We ran r2SCAN on YTi2Rh2 (space group I4/mmm) and found that its V/N is 19 A^3/atom.